1. InGa4NAs4 (R3m), (11-20) surface, 3.9 Å film: DFT-r2SCAN ionization potential 5.58 eV
2. Co5GaBC (Imm2): DFT-r2SCAN density of states within about 0.4 eV of the Fermi level 0.613 states/eV per atom, spin polarisation near the Fermi level -34.44 %, largest spin moment on one atom 1.861 μB
3. Ta2CuS4 (P3m1), C at the S position (site 4 of 4), site fraction 1/16: r2SCAN+D3(BJ) substitution energy 4.08 eV
4. In2GaAl5N8 (Cm), neutral N vacancy (site 6 of 8), supercell size: 32 atoms: DFT-r2SCAN net spin moment of the cell 0.988 μB, largest spin moment on one atom 0.068 μB
5. VTaNbC3 (I4mm): DFT-PBEsol volume 10.4 Å³ per atom
6. (001) CoAl12 surface (Im-3), 3.7 Å slab: DFT-HSE06 (remark: doubtful: the k-mesh, or the interpolation on it, may be too coarse) density of states within about 0.2 eV of the Fermi level 0.461 states/eV per atom
7. SnSiGe2 (Pmm2), neutral Ge vacancy (site 3 of 6), vs. pure elements, 32 atoms/cell: DFT-r2SCAN (remark: doubtful) formation energy 2.56 eV
8. (100) MnCo5Zn2 surface (I4/mmm), 10.0 Å slab: DFT-PBEsol density of states within about 0.2 eV of the Fermi level 1.150 states/eV per atom, spin polarisation near the Fermi level -34.09 %, largest spin moment on one atom 3.180 μB
9. (0001) CaSn2Bi2 surface (R-3m), 8.9 Å slab: DFT-PBEsol electron affinity 3.71 eV
10. ScCuGe (P-62m), (10-10) surface, 5.6 Å film: DFT-HSE06 work function 3.25 eV
11. La3Pt2CuIn3 (P-62m): DFT-HSE06 density of states within about 0.2 eV of the Fermi level 0.467 states/eV per atom
12. Sc2Fe3Ir (R-3m), neutral Fe-on-Sc antisite, vs. pure elements, 24 atoms/cell: DFT-HSE06 (remark: doubtful: it includes the strain energy of another functional's geometry) formation energy 1.00 eV
13. (110) NaSrAs surface (F-43m), 10.1 Å slab: DFT-r2SCAN surface energy 0.58 J/m²
14. G-phase MnAl12, Pb at the Al position, site fraction 1/24: DFT-r2SCAN substitution energy 1.63 eV
15. Ni3Si (I4/mmm), neutral Ni vacancy (site 1 of 3), supercell size: 32 atoms: r2SCAN+rVV10 density of states within about 0.4 eV of the Fermi level 0.882 states/eV per atom
16. ScPt2Zn2Ga2 (R-3m), neutral Zn-on-Sc antisite, vs. pure elements, 28 atoms/cell: DFT-r2SCAN formation energy 2.29 eV
17. YAuSi (P-6m2), neutral Au vacancy, vs. pure elements, 36 atoms/cell: PET-OMAD-S (machine-learned potential) formation energy 2.05 eV
18. Co4Al13 (Pnnm), Ga at the Al position (site 8 of 15), site fraction 1/78: DFT (LDA) (remark: doubtful: it includes the strain energy of another functional's geometry) substitution energy 0.25 eV
19. Hf2Ti2VSe10 (C2/m), 2D slab, 2-layer slab: HSE06+D3(BJ) largest spin moment on one atom 1.729 μB
20. AgAuPdSn (F-43m), (110) surface, 18.4 Å film: DFT-HSE06 calculated band gap 0.00 eV
21. (100) SrCa2Pd2 surface (P4/mbm), 15.8 Å slab: DFT-HSE06 calculated band gap 0.00 eV
22. Hf2Ta5NbC6 (Cm), pair in the close arrangement: DFT-r2SCAN density of states within about 0.4 eV of the Fermi level 0.390 states/eV per atom, interaction energy of the pair (negative for attraction) 0.079 eV
23. CaAl4 (I4/mmm), Cd at the Ca position, site fraction 1/9: DFT-HSE06 density of states within about 0.4 eV of the Fermi level 0.278 states/eV per atom
24. ThNiPb (F-43m), (110) surface, 7.0 Å film: HSEsol+SOC (remark: doubtful: it includes the strain energy of another functional's geometry) surface energy 1.52 J/m²
25. La2Zn4SnGe3 (P-4m2), neutral Sn-on-Ge antisite (4-fold site), 30-atom cell: HISS density of states within about 0.4 eV of the Fermi level 0.298 states/eV per atom
26. Ta3Mo2Rh (P4/mmm): DFT-PBEsol bulk modulus 247 GPa
27. (110) Ru2RhPt surface (P4mm), 7.6 Å slab: DFT-PBEsol density of states within about 0.2 eV of the Fermi level 1.285 states/eV per atom
28. InAl3B2P6 (P1), neutral P vacancy (site 1 of 6), vs. pure elements, 24 atoms/cell: PET-OMat-S (machine-learned potential) formation energy 3.23 eV
29. Cu3TaSe2Te2 (Cmm2), Ag at the Cu position (site 2 of 2), site fraction 1/12: DFT-PBEsol substitution energy 0.20 eV
30. (11-20) SrCaAu2Zn2 surface (P-3m1), 9.0 Å slab: PET-MAD-S 1.6 (machine-learned potential) surface energy 0.80 J/m²
31. MgZn5S5Te (P3m1), neutral interstitial Zn, supercell size: 48 atoms: DFT-r2SCAN largest shift of a host atom 0.382 Å
32. MgPtIn4 (I4/mcm), Ni at the Pt position, site fraction 1/4: SCAN+rVV10 (remark: doubtful: it includes the strain energy of another functional's geometry) substitution energy 1.63 eV